Relaxed structures from a DFT study of interstitial H near the interface of HfO2 on Si(001)

They can include metastable forms and reference structures, such as a clean host or a free molecule. Learned potentials proposed many of the starting structures, and made any amorphous part.

A periodic cell (H5Hf39O90Si104, charge -1), relaxed in r2SCAN:
238
Lattice="10.8885 0 0 0 10.8885 0 -0.3885 -0.5417 31.6355" pbc="T T T"
O 1.321 9.334 0.14
O 1.194 4.134 0.254
Si 7.626 8.359 0.375
Si 0.155 10.466 0.401
Si 5.342 10.688 0.421
Si 2.406 3.057 0.536
Si 10.869 5.171 0.65
Si 7.438 3.167 0.722
Si 5.825 4.962 0.718
Si 2.378 8.204 0.685
Si 1.232 1.298 1.675
Si 9.316 9.454 1.681
Si 6.527 1.322 1.823
Si 9.301 4.005 1.918
Si 3.974 4.092 1.919
Si 6.686 6.78 1.896
Si 3.915 9.482 1.878
Si 1.129 6.731 1.966
Si 8.003 -0.038 3.088
Si 10.727 2.587 3.143
Si 2.542 -0.001 3.179
Si 5.277 8.115 3.229
Si 10.608 8.126 3.202
Si 5.216 2.643 3.278
Si 2.58 5.425 3.257
Si 8.05 5.456 3.29
Si 9.348 1.275 4.522
Si 1.195 4.005 4.526
Si 1.142 9.501 4.52
Si 6.666 9.511 4.523
Si 3.871 1.302 4.627
Si 6.627 4.048 4.575
Si 3.896 6.79 4.609
Si 9.37 6.782 4.67
Si 5.286 -0.054 5.916
Si 10.686 -0.056 5.926
Si 8.003 2.648 5.893
Si 5.243 5.403 5.941
Si 10.751 5.372 5.932
Si 2.507 8.147 5.923
Si 7.971 8.152 5.948
Si 2.523 2.68 5.95
Si 9.397 3.97 7.242
Si 1.167 1.307 7.287
Si 6.629 1.321 7.293
Si 3.901 4.034 7.317
Si 1.19 6.754 7.314
Si 6.563 6.816 7.267
Si 3.896 9.495 7.272
Si 9.341 9.483 7.322
H 9.161 6.556 7.429
Si 8.209 5.614 8.416
Si 2.565 -0.019 8.62
Si 10.72 2.661 8.649
Si 5.222 8.134 8.646
Si 7.987 -0.033 8.672
Si 5.319 2.722 8.675
Si 2.559 5.41 8.684
Si 10.711 8.121 8.675
Si 6.761 4.184 9.883
Si 3.91 1.338 9.993
Si 9.356 1.341 10.023
Si 1.175 4.035 10.032
Si 3.931 6.763 10.05
Si 1.22 9.502 9.984
Si 6.598 9.478 10.017
Si 9.384 6.775 10.082
Si -0.126 -0.012 11.339
Si 8.006 2.779 11.311
Si 5.338 5.377 11.345
Si 5.233 -0.032 11.374
Si 2.554 2.677 11.389
Si 10.731 5.403 11.427
Si 7.944 8.089 11.381
Si 2.564 8.15 11.369
Si 6.595 1.441 12.609
Si 9.355 9.5 12.594
Si 3.952 4.042 12.713
Si 1.253 6.768 12.737
Si 1.2 1.324 12.79
Si 9.364 4.046 12.793
Si 6.616 6.72 12.805
Si 3.889 9.486 12.788
Si 7.992 0.061 13.809
Si 10.69 8.146 13.96
Si 5.276 2.696 14.125
Si 2.664 5.413 14.1
Si 5.224 8.083 14.145
Si 2.547 -0.03 14.192
Si -0.119 2.725 14.171
Si 7.999 5.367 14.202
Si 6.691 9.597 15.149
Si 9.245 1.324 15.31
Si 9.472 6.761 15.413
Si 1.124 9.418 15.431
Si 1.322 4.092 15.521
Si 3.97 1.304 15.566
Si 6.598 4.02 15.607
Si 3.93 6.726 15.651
Si 8.121 8.343 16.429
Si 10.331 10.601 16.558
Si 0.344 5.866 16.719
Si 1.986 7.62 16.665
Si 5.562 -0.016 16.75
Si 7.685 2.294 16.794
Si 2.922 2.964 16.897
Si 5.152 5.202 17.11
O 9.185 9.485 17.209
O 6.643 1.105 17.342
O 6.989 7.652 17.334
O 4.042 4.015 17.598
O 10.591 0.427 18.026
H 8.376 2.843 17.988
O 5.012 9.89 17.971
H 2.156 8.053 18.071
O -0.01 5.421 18.236
O 2.361 2.328 18.302
O 5.747 5.757 18.54
Hf 5.978 8.003 19.027
Hf 9.227 10.233 19.306
O 7.714 8.988 19.412
Hf 0.993 1.4 19.458
O 1.675 10.299 19.546
O 3.911 7.893 19.581
Hf 3.68 10.003 19.702
O 10.574 2.843 19.788
O 8.085 0.902 19.886
O 4.326 1.067 19.933
O 8.579 6.156 19.852
O 5.97 3.017 20.036
Hf 10.116 4.864 19.971
Hf 3.933 3.175 20.185
O 10.112 8.75 20.31
Hf 6.827 4.963 20.438
O 2.477 4.566 20.482
O 5.487 9.737 20.629
O 8.502 3.781 20.655
O 6.516 7.135 20.746
O 10.486 0.382 20.786
Hf 6.245 0.909 20.773
O 4.813 5.068 21.048
O 2.081 1.974 21.07
Hf 3.339 6.625 21.137
Hf 8.379 7.855 21.173
Hf 9.211 2.016 21.381
O 0.348 5.285 21.548
Hf 0.861 9.589 21.479
O 1.522 7.654 21.579
O 2.954 10.076 21.637
O 7.627 9.904 21.891
O 7.313 1.948 22.186
O 4.038 2.895 22.231
Hf 1.668 3.817 22.284
O 4.422 7.675 22.332
O 9.143 6.36 22.421
O 6.901 4.954 22.491
O 5.245 0.486 22.646
O -0.223 2.835 22.56
Hf 3.2 0.879 22.74
Hf 5.701 9.124 22.754
O 3.037 5.444 22.934
O 10.193 8.748 22.861
Hf 0.166 6.775 23.003
Hf 5.017 4.538 23.216
O 7.417 7.971 23.247
O 1.078 -0.231 23.261
O 9.225 0.779 23.404
O 2.044 2.27 23.685
Hf 8.624 9.765 23.72
Hf 7.841 6.016 24.019
Hf 0.213 1.492 24.091
Hf 6.791 1.496 24.098
O 0.869 5.052 24.065
O 1.647 7.741 24.345
O 5.981 3.251 24.391
O 6.676 10.364 24.429
O 3.309 -0.236 24.492
O 5.734 5.999 24.515
O 9.942 6.666 24.843
O 4.971 8.601 24.756
Hf 2.624 6.003 24.956
O 3.67 4.251 25.096
O 8.553 4.427 25.219
Hf 1.664 9.589 25.268
O 0.259 2.873 25.543
O 5.14 1.345 25.606
O 8.86 9.625 25.71
O 0.732 0.413 25.795
O 7.999 1.521 25.77
Hf 10.525 4.817 25.775
O 7.66 7.054 25.841
Hf 4.785 10.283 25.901
Hf 5.684 7.266 26.098
Hf 4.391 3.004 26.413
O 3.672 6.844 26.49
O 1.422 5.678 26.556
Hf 9.419 7.782 26.576
O 0.352 8.725 26.721
O 3.055 9.504 26.787
Hf 7.812 3.29 26.859
O 5.954 4.187 26.897
O 6.23 9.202 27.054
Hf 8.016 -0.135 27.323
O 2.519 2.7 27.347
Hf 0.489 1.835 27.364
O 9.789 3.393 27.362
O 9.901 6.003 27.516
O 4.504 0.323 27.949
O 9.826 0.508 27.866
O 7.106 1.698 28.03
Hf 2.366 6.684 28.134
O 6.129 6.733 28.109
O 8.91 8.909 28.219
O 1.442 0.231 28.552
O 7.839 4.326 28.745
O 3.695 5.285 28.671
Hf -0.064 9.732 28.7
O 4.748 2.949 28.767
Hf 3.126 9.942 28.822
Hf 5.872 4.891 28.888
Hf 10.111 4.637 29.027
O 1.637 8.475 28.998
O 0.544 2.984 29.093
O 6.935 -0.452 29.197
Hf 2.52 3.624 29.164
O 1.221 5.379 29.186
O 4.348 8.404 29.209
Hf 6.339 8.474 29.19
Hf 5.646 1.166 29.292
O 7.47 7.338 30.477
O 10.211 10.249 30.518
O 4.409 -0.068 30.626
O 2.785 2.417 30.735
O 5.36 4.864 30.795
H 7.244 2.291 30.869
O 9.776 5.115 30.914
H 2.646 6.986 31.164
O 6.065 8.992 31.553

A periodic cell (H5Hf39O90Si104, charge -1), relaxed in r2SCAN:
238
Lattice="10.8885 0 0 0 10.8885 0 -0.3885 -0.5417 31.6355" pbc="T T T"
O 1.326 9.341 0.139
O 1.205 4.144 0.252
Si 7.634 8.363 0.371
Si 0.163 10.476 0.398
Si 5.354 10.694 0.42
Si 2.417 3.068 0.538
Si 7.445 3.173 0.715
Si 5.828 4.967 0.717
Si -0.004 5.185 0.65
Si 2.393 8.215 0.673
Si 1.243 1.307 1.672
Si 9.324 9.464 1.675
Si 6.535 1.332 1.822
Si 9.31 4.016 1.906
Si 3.98 4.099 1.928
Si 6.696 6.784 1.892
Si 3.927 9.489 1.873
Si 1.16 6.738 1.965
Si 8.013 -0.026 3.088
Si 10.733 2.599 3.137
Si 2.558 0.01 3.172
Si 5.277 8.11 3.224
Si 10.636 8.142 3.183
Si 5.234 2.659 3.284
Si 2.608 5.444 3.283
Si 8.052 5.45 3.285
Si 9.36 1.291 4.524
Si 1.202 4.011 4.527
Si 1.159 9.515 4.507
Si 6.665 9.511 4.502
Si 3.883 1.315 4.623
Si 6.618 4.08 4.595
Si 9.389 6.791 4.628
Si 3.948 6.78 4.652
Si 5.29 -0.056 5.914
Si 10.713 -0.036 5.916
Si 8.002 2.671 5.884
Si 10.756 5.386 5.923
Si 2.516 8.152 5.9
Si 8.018 8.188 5.889
Si 2.552 2.709 5.957
Si 5.381 5.505 6.034
Si 1.179 1.335 7.278
Si 6.641 1.321 7.282
Si 9.382 4.002 7.252
Si 3.946 4.085 7.287
Si 1.208 6.761 7.301
Si 3.877 9.5 7.26
Si 9.362 9.5 7.29
Si 6.825 6.972 7.49
Si 2.539 -0.027 8.613
Si 5.268 2.676 8.645
Si 10.72 2.677 8.641
Si 8.052 5.342 8.623
H 7.745 7.911 8.552
Si 10.703 8.111 8.644
Si 7.984 -0.048 8.657
Si 2.561 5.397 8.673
Si 5.181 8.156 8.656
Si 3.884 1.31 10.002
Si 9.352 1.333 10.002
Si 1.179 4.032 10.029
Si 6.66 4.046 9.976
Si 9.344 6.736 10.003
Si 3.907 6.766 10.041
Si 1.206 9.481 9.976
Si 6.594 9.465 9.997
Si -0.139 -0.027 11.328
Si 7.936 8.067 11.337
Si 5.233 -0.043 11.369
Si 2.542 2.664 11.385
Si 8.015 2.728 11.354
Si 5.307 5.388 11.364
Si 10.726 5.406 11.396
Si 2.55 8.14 11.374
Si 6.575 1.412 12.634
Si 9.342 9.471 12.574
Si 3.938 4.023 12.717
Si 1.238 6.755 12.733
Si 1.191 1.309 12.783
Si 9.371 4.049 12.786
Si 6.625 6.719 12.801
Si 3.883 9.481 12.782
Si 7.985 0.025 13.804
Si 10.682 8.137 13.955
Si 5.27 2.689 14.134
Si 2.65 5.401 14.096
Si 5.216 8.073 14.135
Si 2.541 -0.041 14.188
Si -0.126 2.713 14.163
Si 7.996 5.357 14.199
Si 6.681 9.578 15.152
Si 9.238 1.305 15.295
Si 9.466 6.754 15.41
Si 1.116 9.409 15.427
Si 1.313 4.079 15.519
Si 3.96 1.294 15.567
Si 6.596 4.014 15.608
Si 3.924 6.713 15.641
Si 8.115 8.332 16.433
Si 10.326 10.592 16.555
Si 5.555 -0.025 16.748
Si 0.337 5.857 16.715
Si 1.982 7.609 16.657
Si 7.683 2.28 16.782
Si 2.917 2.956 16.896
Si 5.148 5.197 17.109
O 9.178 9.479 17.208
O 6.639 1.095 17.335
O 6.987 7.641 17.342
O 4.037 4.009 17.591
O 10.587 0.423 18.022
H 8.385 2.823 17.973
O 5.007 9.883 17.971
H 2.158 8.039 18.064
O -0.016 5.415 18.233
O 2.358 2.325 18.304
O 5.736 5.752 18.541
Hf 5.972 8 19.029
Hf 9.222 10.231 19.305
O 7.709 8.987 19.412
Hf 0.988 1.397 19.457
O 1.671 10.296 19.545
O 3.906 7.891 19.582
Hf 3.676 10.001 19.703
O 10.57 2.841 19.787
O 8.081 0.901 19.885
O 4.323 1.065 19.933
O 8.576 6.155 19.852
O 5.966 3.015 20.035
Hf 10.113 4.862 19.97
Hf 3.929 3.173 20.186
O 10.109 8.748 20.308
Hf 6.824 4.961 20.439
O 2.475 4.564 20.481
O 5.484 9.735 20.63
O 8.498 3.779 20.652
O 6.513 7.132 20.747
O 10.482 0.38 20.785
Hf 6.242 0.907 20.773
O 4.81 5.067 21.049
O 2.077 1.972 21.069
Hf 3.336 6.623 21.137
Hf 8.377 7.854 21.173
Hf 9.208 2.014 21.38
O 0.346 5.285 21.547
Hf 0.857 9.588 21.478
O 1.519 7.653 21.578
O 2.95 10.075 21.637
O 7.624 9.904 21.889
O 7.31 1.948 22.185
O 4.035 2.894 22.231
Hf 1.666 3.816 22.283
O 4.419 7.674 22.332
O 9.141 6.359 22.421
O 6.899 4.952 22.492
O 5.243 0.485 22.645
O -0.226 2.834 22.559
Hf 3.198 0.879 22.74
Hf 5.698 9.124 22.754
O 3.034 5.443 22.934
O 10.189 8.747 22.858
Hf 0.164 6.774 23.002
Hf 5.014 4.538 23.216
O 7.415 7.971 23.246
O 1.075 -0.232 23.261
O 9.223 0.779 23.402
O 2.041 2.27 23.684
Hf 8.622 9.765 23.718
Hf 7.84 6.015 24.019
Hf 0.21 1.492 24.091
Hf 6.791 1.497 24.099
O 0.868 5.052 24.065
O 1.645 7.743 24.343
O 5.977 3.251 24.392
O 6.676 10.365 24.429
O 3.309 -0.235 24.492
O 5.733 6.001 24.514
O 9.942 6.667 24.843
O 4.97 8.602 24.755
Hf 2.623 6.006 24.955
O 3.67 4.254 25.095
O 8.553 4.429 25.22
Hf 1.664 9.59 25.268
O 0.258 2.875 25.543
O 5.142 1.345 25.607
O 8.861 9.627 25.708
O 0.733 0.415 25.796
O 8.001 1.525 25.769
Hf 10.526 4.82 25.776
O 7.661 7.056 25.84
Hf 4.785 10.285 25.902
Hf 5.685 7.268 26.097
Hf 4.395 3.008 26.411
O 3.673 6.847 26.488
O 1.423 5.681 26.555
Hf 9.42 7.785 26.575
O 0.353 8.727 26.721
O 3.055 9.506 26.787
Hf 7.816 3.293 26.861
O 5.959 4.191 26.895
O 6.232 9.204 27.053
Hf 8.018 -0.131 27.321
O 2.523 2.703 27.346
Hf 0.493 1.839 27.364
O 9.793 3.397 27.363
O 9.902 6.007 27.516
O 4.507 0.326 27.949
O 9.828 0.512 27.864
O 7.11 1.702 28.029
Hf 2.369 6.689 28.133
O 6.131 6.736 28.108
O 8.912 8.913 28.217
O 1.445 0.235 28.55
O 7.843 4.329 28.748
O 3.699 5.289 28.669
Hf -0.061 9.736 28.697
O 4.751 2.953 28.763
Hf 3.13 9.946 28.823
Hf 5.875 4.895 28.887
Hf 10.116 4.643 29.029
O 1.639 8.479 28.997
O 0.549 2.989 29.094
O 6.938 -0.448 29.194
Hf 2.525 3.628 29.163
O 1.225 5.383 29.184
O 4.351 8.408 29.207
Hf 6.343 8.478 29.188
Hf 5.649 1.17 29.292
O 7.477 7.341 30.473
O 10.217 10.257 30.514
O 4.414 -0.064 30.625
O 2.796 2.425 30.736
O 5.361 4.867 30.794
H 7.245 2.294 30.862
O 9.792 5.133 30.914
H 2.66 7.005 31.147
O 6.073 8.997 31.549

A periodic cell (H5Hf39O90Si104, charge -1), relaxed in r2SCAN:
238
Lattice="10.8885 0 0 0 10.8885 0 -0.3885 -0.5417 31.6355" pbc="T T T"
O 1.316 9.331 0.136
O 1.206 4.147 0.252
Si 7.641 8.373 0.373
Si 0.162 10.475 0.397
Si 5.353 10.698 0.42
Si 2.416 3.068 0.535
Si -0.005 5.187 0.649
Si 7.448 3.175 0.723
Si 5.835 4.97 0.719
Si 2.386 8.212 0.677
Si 1.244 1.304 1.666
Si 9.325 9.475 1.686
Si 6.538 1.329 1.826
Si 9.311 4.024 1.91
Si 3.982 4.102 1.922
Si 6.707 6.789 1.888
Si 3.921 9.493 1.868
Si 1.149 6.74 1.971
Si 8.009 -0.026 3.103
Si 10.734 2.598 3.123
Si 2.554 0.01 3.174
Si 5.287 8.12 3.207
Si 10.628 8.145 3.195
Si 5.227 2.654 3.278
Si 2.592 5.431 3.273
Si 8.07 5.474 3.292
Si 9.36 1.308 4.519
Si 1.191 3.998 4.523
Si 1.158 9.516 4.52
Si 6.659 9.506 4.519
Si 3.882 1.312 4.625
Si 6.642 4.063 4.57
Si 3.929 6.799 4.607
Si 9.396 6.806 4.668
Si 5.295 -0.046 5.915
Si 10.702 -0.016 5.91
Si 2.532 2.689 5.949
Si 8.02 2.689 5.905
Si 10.778 5.394 5.927
Si 2.549 8.164 5.906
Si 7.994 8.177 5.944
Si 5.283 5.418 5.953
Si 1.177 1.322 7.292
Si 6.64 1.335 7.284
Si 3.917 4.043 7.31
Si 9.381 4.054 7.271
Si 1.278 6.733 7.277
Si 6.648 6.797 7.295
Si 3.912 9.505 7.277
Si 9.322 9.567 7.286
H 9.586 6.989 7.443
Si 10.517 7.921 8.449
Si 2.511 -0.073 8.637
Si 10.717 2.693 8.643
Si 8.015 5.418 8.625
Si 5.255 8.13 8.638
Si 7.985 -0.001 8.676
Si 5.265 2.665 8.656
Si 2.592 5.406 8.687
Si 1.111 9.391 9.901
Si 3.865 1.292 9.992
Si 9.372 1.348 10.022
Si 1.183 4.043 10.03
Si 6.652 4.066 9.969
Si 3.941 6.778 10.048
Si 6.607 9.486 10.015
Si 9.327 6.716 10.077
Si -0.112 -0.045 11.301
Si 8.016 2.743 11.346
Si 2.535 8.161 11.333
Si 5.219 -0.047 11.372
Si 2.539 2.662 11.387
Si 5.307 5.386 11.378
Si 10.726 5.398 11.425
Si 7.941 8.084 11.379
Si 6.579 1.416 12.622
Si 9.359 9.497 12.581
Si 3.932 4.023 12.722
Si 1.253 6.769 12.723
Si 1.183 1.302 12.777
Si 9.367 4.043 12.803
Si 6.617 6.72 12.813
Si 3.87 9.466 12.775
Si 7.987 0.038 13.809
Si 10.69 8.143 13.951
Si 5.269 2.687 14.131
Si 2.648 5.406 14.098
Si 5.21 8.075 14.143
Si 2.541 -0.04 14.182
Si -0.123 2.706 14.17
Si 7.998 5.363 14.207
Si 6.682 9.584 15.15
Si 9.237 1.311 15.307
Si 9.472 6.76 15.409
Si 1.12 9.412 15.428
Si 1.312 4.081 15.52
Si 3.96 1.293 15.565
Si 6.594 4.014 15.608
Si 3.921 6.716 15.647
Si 8.118 8.336 16.43
Si 10.328 10.594 16.556
Si 5.556 -0.023 16.748
Si 0.338 5.859 16.716
Si 1.979 7.612 16.663
Si 7.68 2.285 16.79
Si 2.916 2.957 16.895
Si 5.146 5.196 17.108
O 9.18 9.48 17.209
O 6.635 1.099 17.339
O 6.992 7.642 17.338
O 4.037 4.008 17.594
O 10.589 0.423 18.024
H 8.374 2.832 17.983
O 5.009 9.883 17.971
H 2.151 8.04 18.071
O -0.018 5.417 18.233
O 2.357 2.325 18.302
O 5.739 5.752 18.539
Hf 5.974 8.001 19.025
Hf 9.224 10.232 19.305
O 7.71 8.988 19.412
Hf 0.989 1.398 19.457
O 1.673 10.297 19.546
O 3.908 7.892 19.581
Hf 3.678 10.002 19.703
O 10.572 2.842 19.788
O 8.082 0.902 19.885
O 4.324 1.067 19.932
O 8.577 6.156 19.852
O 5.968 3.016 20.036
Hf 10.114 4.863 19.971
Hf 3.931 3.174 20.184
O 10.11 8.749 20.309
Hf 6.825 4.963 20.438
O 2.476 4.566 20.481
O 5.485 9.737 20.63
O 8.499 3.78 20.653
O 6.513 7.133 20.744
O 10.483 0.381 20.785
Hf 6.243 0.909 20.772
O 4.812 5.068 21.048
O 2.079 1.974 21.069
Hf 3.338 6.625 21.136
Hf 8.377 7.855 21.172
Hf 9.209 2.015 21.38
O 0.347 5.286 21.547
Hf 0.859 9.589 21.479
O 1.521 7.654 21.578
O 2.952 10.076 21.637
O 7.626 9.906 21.889
O 7.312 1.949 22.185
O 4.036 2.896 22.23
Hf 1.667 3.818 22.282
O 4.422 7.676 22.332
O 9.142 6.362 22.421
O 6.901 4.955 22.491
O 5.244 0.487 22.645
O -0.224 2.836 22.56
Hf 3.199 0.881 22.739
Hf 5.699 9.126 22.753
O 3.036 5.445 22.933
O 10.192 8.75 22.86
Hf 0.166 6.777 23.002
Hf 5.016 4.54 23.216
O 7.416 7.972 23.245
O 1.078 -0.229 23.261
O 9.224 0.781 23.403
O 2.043 2.272 23.684
Hf 8.624 9.766 23.717
Hf 7.841 6.017 24.019
Hf 0.212 1.494 24.091
Hf 6.792 1.499 24.098
O 0.87 5.054 24.064
O 1.648 7.744 24.344
O 5.98 3.253 24.392
O 6.677 10.367 24.429
O 3.31 -0.233 24.492
O 5.734 6.002 24.515
O 9.944 6.669 24.842
O 4.972 8.604 24.756
Hf 2.625 6.008 24.954
O 3.671 4.256 25.095
O 8.555 4.431 25.218
Hf 1.666 9.592 25.268
O 0.26 2.876 25.543
O 5.143 1.347 25.606
O 8.863 9.63 25.708
O 0.735 0.417 25.796
O 8.002 1.526 25.769
Hf 10.528 4.821 25.774
O 7.662 7.058 25.84
Hf 4.787 10.286 25.901
Hf 5.687 7.27 26.098
Hf 4.396 3.009 26.411
O 3.674 6.849 26.489
O 1.424 5.682 26.554
Hf 9.421 7.787 26.574
O 0.355 8.727 26.722
O 3.057 9.508 26.788
Hf 7.816 3.296 26.86
O 5.959 4.194 26.895
O 6.234 9.208 27.053
Hf 8.019 -0.129 27.32
O 2.523 2.705 27.345
Hf 0.493 1.84 27.364
O 9.793 3.399 27.362
O 9.903 6.009 27.515
O 4.508 0.329 27.949
O 9.83 0.513 27.864
O 7.111 1.705 28.029
Hf 2.368 6.691 28.132
O 6.133 6.74 28.11
O 8.912 8.915 28.217
O 1.445 0.237 28.551
O 7.843 4.332 28.747
O 3.699 5.293 28.672
Hf -0.061 9.737 28.698
O 4.751 2.957 28.763
Hf 3.132 9.948 28.823
Hf 5.875 4.897 28.886
Hf 10.115 4.644 29.027
O 1.642 8.481 28.997
O 0.549 2.99 29.093
O 6.941 -0.443 29.195
Hf 2.524 3.631 29.161
O 1.225 5.385 29.183
O 4.356 8.414 29.211
Hf 6.349 8.482 29.188
Hf 5.65 1.173 29.291
O 7.488 7.354 30.475
O 10.215 10.256 30.515
O 4.417 -0.057 30.627
O 2.796 2.427 30.733
O 5.368 4.869 30.795
H 7.252 2.298 30.87
O 9.793 5.135 30.913
H 2.652 6.993 31.155
O 6.075 9.002 31.552

A periodic cell (H5Hf39O90Si104, charge -1), relaxed in r2SCAN:
238
Lattice="10.8885 0 0 0 10.8885 0 -0.3885 -0.5417 31.6355" pbc="T T T"
O 1.308 9.332 0.136
O 1.204 4.138 0.254
Si 7.62 8.359 0.38
Si 0.157 10.482 0.397
Si 5.342 10.692 0.424
Si 2.418 3.066 0.541
Si 7.448 3.178 0.735
Si 5.847 4.975 0.735
Si 10.872 5.165 0.659
Si 2.379 8.21 0.673
Si 1.246 1.303 1.669
Si 9.31 9.478 1.662
Si 6.525 1.331 1.83
Si 9.293 4.037 1.948
Si 3.983 4.104 1.929
Si 6.729 6.774 1.926
Si 3.913 9.486 1.871
Si 1.138 6.734 1.957
Si 7.995 -0.036 3.1
Si 10.718 2.578 3.125
Si 10.632 8.169 3.145
Si 2.557 0.015 3.173
Si 5.268 8.101 3.208
Si 5.233 2.664 3.291
Si 2.577 5.425 3.273
Si 8.155 5.548 3.376
Si 9.346 1.286 4.53
Si 1.198 3.958 4.516
Si 6.667 4.086 4.545
Si 1.156 9.515 4.491
Si 6.62 9.51 4.513
Si 3.883 1.312 4.625
Si 3.909 6.786 4.621
Si 9.568 6.973 4.839
Si 5.272 -0.055 5.915
Si 10.683 -0.068 5.906
Si 7.99 2.67 5.891
Si 10.784 5.301 5.93
Si 5.267 5.386 5.937
H 10.505 7.898 5.868
Si 2.501 8.147 5.901
Si 7.909 8.183 5.945
Si 2.524 2.664 5.95
Si 1.144 1.304 7.277
Si 6.633 1.311 7.282
Si 3.892 4.037 7.307
Si 9.362 4.006 7.266
Si 1.178 6.75 7.278
Si 6.604 6.778 7.286
Si 3.895 9.473 7.262
Si 9.333 9.472 7.293
Si 2.535 -0.049 8.61
Si 5.268 2.669 8.646
Si 8.01 5.412 8.596
Si 5.238 8.116 8.647
Si 10.696 8.105 8.639
Si 7.99 -0.039 8.665
Si 10.703 2.672 8.654
Si 2.551 5.413 8.671
Si 3.876 1.302 9.995
Si 9.351 1.331 10.021
Si 1.178 4.03 10.023
Si 6.654 4.068 9.964
Si 9.348 6.74 10.015
Si 3.924 6.756 10.041
Si 1.195 9.474 9.979
Si 6.594 9.48 10.009
Si -0.137 -0.028 11.335
Si 8.01 2.74 11.344
Si 5.218 -0.052 11.372
Si 2.536 2.661 11.386
Si 5.303 5.381 11.374
Si 10.716 5.393 11.396
Si 2.552 8.135 11.363
Si 7.936 8.074 11.35
Si 6.573 1.414 12.622
Si 9.346 9.476 12.583
Si 3.931 4.017 12.721
Si 1.232 6.756 12.723
Si 1.188 1.308 12.789
Si 9.36 4.048 12.792
Si 6.62 6.715 12.803
Si 3.874 9.472 12.785
Si 7.982 0.032 13.805
Si 10.681 8.134 13.959
Si 5.265 2.683 14.133
Si 2.641 5.401 14.093
Si 5.215 8.072 14.139
Si 2.537 -0.043 14.193
Si -0.129 2.714 14.166
Si 7.994 5.361 14.207
Si 6.68 9.582 15.153
Si 9.236 1.307 15.3
Si 9.466 6.754 15.419
Si 1.115 9.407 15.432
Si 1.309 4.08 15.52
Si 3.958 1.291 15.57
Si 6.591 4.012 15.608
Si 3.919 6.712 15.639
Si 8.114 8.335 16.436
Si 10.325 10.593 16.561
Si 0.337 5.856 16.723
Si 1.981 7.608 16.663
Si 5.553 -0.025 16.752
Si 7.681 2.282 16.786
Si 2.912 2.955 16.895
Si 5.143 5.195 17.109
O 9.176 9.48 17.209
O 6.637 1.096 17.335
O 6.981 7.644 17.338
O 4.031 4.009 17.585
O 10.586 0.423 18.026
H 8.382 2.827 17.976
O 5.006 9.883 17.972
H 2.162 8.039 18.068
O -0.015 5.412 18.239
O 2.349 2.321 18.296
O 5.732 5.752 18.538
Hf 5.972 8 19.034
Hf 9.222 10.232 19.312
O 7.711 8.985 19.411
Hf 0.99 1.399 19.465
O 1.672 10.297 19.548
O 3.907 7.893 19.585
Hf 3.678 10.004 19.709
O 10.57 2.841 19.789
O 8.082 0.902 19.888
O 4.327 1.067 19.932
O 8.577 6.153 19.854
O 5.971 3.017 20.04
Hf 10.114 4.862 19.98
Hf 3.934 3.175 20.202
O 10.109 8.749 20.314
Hf 6.827 4.96 20.448
O 2.478 4.566 20.487
O 5.487 9.735 20.631
O 8.501 3.779 20.664
O 6.515 7.13 20.747
O 10.483 0.381 20.788
Hf 6.244 0.906 20.779
O 2.082 1.975 21.071
O 4.813 5.067 21.056
Hf 3.339 6.626 21.145
Hf 8.377 7.855 21.179
Hf 9.21 2.013 21.389
Hf 0.859 9.589 21.485
O 0.349 5.287 21.553
O 1.523 7.655 21.582
O 2.953 10.076 21.64
O 7.63 9.904 21.89
O 7.312 1.946 22.192
O 4.039 2.894 22.24
Hf 1.668 3.82 22.292
O 4.424 7.677 22.337
O 9.144 6.363 22.425
O 6.903 4.955 22.498
O 5.242 0.483 22.648
O -0.223 2.837 22.562
Hf 3.197 0.877 22.75
Hf 5.701 9.128 22.763
O 3.037 5.446 22.941
O 10.196 8.752 22.866
Hf 0.168 6.778 23.01
Hf 5.018 4.543 23.227
O 7.418 7.973 23.248
O 1.082 -0.223 23.261
O 9.228 0.781 23.405
O 2.043 2.274 23.689
Hf 8.626 9.767 23.724
Hf 7.845 6.018 24.027
Hf 0.213 1.496 24.098
Hf 6.793 1.5 24.108
O 0.871 5.055 24.071
O 1.65 7.745 24.348
O 5.98 3.255 24.399
O 6.681 10.367 24.428
O 3.312 -0.233 24.498
O 5.739 6.005 24.52
O 9.945 6.67 24.848
O 4.974 8.607 24.762
Hf 2.626 6.009 24.966
O 3.675 4.258 25.103
O 8.557 4.432 25.226
Hf 1.666 9.591 25.277
O 0.263 2.879 25.548
O 5.145 1.347 25.614
O 8.862 9.63 25.713
O 0.737 0.419 25.798
O 8.003 1.528 25.774
Hf 10.53 4.824 25.785
O 7.665 7.061 25.844
Hf 4.784 10.287 25.914
Hf 5.69 7.272 26.107
Hf 4.401 3.011 26.421
O 3.677 6.852 26.496
O 1.427 5.687 26.565
Hf 9.423 7.788 26.583
O 0.355 8.73 26.721
O 3.055 9.513 26.793
Hf 7.819 3.297 26.871
O 5.963 4.195 26.904
O 6.233 9.207 27.059
Hf 8.021 -0.131 27.33
Hf 0.497 1.843 27.37
O 2.528 2.708 27.352
O 9.797 3.402 27.368
O 9.904 6.011 27.523
O 9.831 0.517 27.866
O 4.51 0.328 27.958
O 7.112 1.702 28.034
Hf 2.38 6.696 28.147
O 6.136 6.739 28.114
O 8.917 8.918 28.223
O 1.448 0.241 28.552
O 3.706 5.292 28.68
Hf -0.058 9.742 28.702
O 4.758 2.956 28.772
O 7.847 4.33 28.753
Hf 3.132 9.954 28.836
Hf 5.881 4.898 28.902
Hf 10.122 4.644 29.037
O 1.638 8.487 29.001
O 0.554 2.992 29.098
O 6.938 -0.449 29.202
Hf 2.529 3.632 29.171
O 1.23 5.388 29.191
O 4.339 8.398 29.199
Hf 6.335 8.478 29.2
Hf 5.656 1.174 29.304
O 7.465 7.338 30.481
O 10.221 10.272 30.512
O 4.405 -0.07 30.624
O 2.8 2.425 30.739
O 5.374 4.875 30.809
H 7.223 2.28 30.875
O 9.782 5.114 30.921
H 2.652 7.008 31.145
O 6.06 8.995 31.547
